Simulation summary

HfTi5Si6 [Pmmm]; rSCAN; density of states N(E) averaged over approximately E_F ± 0.4 eV: 0.542 states/eV per atom
Mo6CaS8 [R-3], +0.8% uniaxial strain along [0001]; rev-vdW-DF2 (remark: doubtful); density of states N(E) averaged over approximately E_F ± 0.4 eV: 0.452 states/eV per atom
In5GaSb6 [C2/m]; DFT-LDA (remark: doubtful); density of states N(E) averaged over approximately E_F ± 0.4 eV: 0.549 states/eV per atom
W2Mo2SeTe7 [Pm], +4.5% shear strain between [010] and [001]; r2SCAN+rVV10; density of states N(E) averaged over approximately E_F ± 0.4 eV: 0.250 states/eV per atom; E_strain: 3.236 meV/atom; shear stress σ_s: 0.845 GPa
Suzuki-type Li6CoCl8; GGA-PBE (remark: doubtful); density of states N(E) averaged over approximately E_F ± 0.4 eV: 0.260 states/eV per atom; spin polarization near the Fermi level: -96.67 %
TaWMo2S8 [Imm2], +1.2% biaxial strain in the (010) plane; GFN1-xTB (tight binding); density of states N(E) averaged over approximately E_F ± 0.4 eV: 0.292 states/eV per atom
LuLa4Sc3Si4 [C2/m], +1% uniaxial strain along [001], other dimensions held; GGA-PBE; density of states N(E) averaged over approximately E_F ± 0.4 eV: 1.064 states/eV per atom
In (indium metal) [P6/mmm]; r²SCAN; density of states N(E) averaged over approximately E_F ± 0.4 eV: 0.536 states/eV per atom; maximum zone-centre vibrational frequency of the computational cell: 118.4 cm-1
In3B5As8 [Pm]; GGA-PBE; density of states N(E) averaged over approximately E_F ± 0.4 eV: 0.238 states/eV per atom
VAsBr [Cmmm], at 1 GPa; r²SCAN; density of states N(E) averaged over approximately E_F ± 0.4 eV: 0.478 states/eV per atom; spin polarization near the Fermi level: 10.26 %; largest on-site spin moment: 1.928 μB
CrGa4 [C2/m], +2% biaxial strain in the (001) plane, other dimensions held; GGA-PBEsol; density of states N(E) averaged over approximately E_F ± 0.4 eV: 0.512 states/eV per atom; largest on-site spin moment: 2.811 μB
V3ReS6Se2 [P3m1], on the lattice of Mo3ReS6Se2; PBE+D3(BJ); density of states N(E) averaged over approximately E_F ± 0.4 eV: 0.575 states/eV per atom; spin polarization near the Fermi level: -13.03 %; largest on-site spin moment: 0.756 μB
HfNbN2 [Pmma]; GGA-PBE; density of states N(E) averaged over approximately E_F ± 0.4 eV: 0.400 states/eV per atom; energy relative to the ordered P-6m2 structure: -2.348 meV/atom
Ti3Nb3Al2C4 [P-3m1], +2% biaxial strain in the (0001) plane, other dimensions held; GGA-PBEsol; density of states N(E) averaged over approximately E_F ± 0.4 eV: 0.330 states/eV per atom; E_strain: 14.51 meV/atom; direction-averaged in-plane stress σ_ip (positive for tension): 8.866 GPa
PbSiCSn [P3m1]; optB86b-vdW; density of states N(E) averaged over approximately E_F ± 0.4 eV: 0.353 states/eV per atom
TaCo6Ge6 [P6/mmm]; GGA-PBE; density of states N(E) averaged over approximately E_F ± 0.4 eV: 0.768 states/eV per atom